1. clean β-Si₃N₄(0001) surface, surface N atom (bonded to 2 Si, and to Al of the adsorbate; 0.4 Å below the adsorbate-free surface's top heavy atom; one of 3 alike) beside reacted AlEt3 (split into Al (on N) and 3 × C2H5 (on Si)), coverage = 0.67/nm2: r2SCAN+rVV10 (remark: the surface is metastable, as it has a lower form; other products may be lower) r(N-Si) 1.73 Å, substrate–adsorbate bond distance d(N–Al) 1.88 Å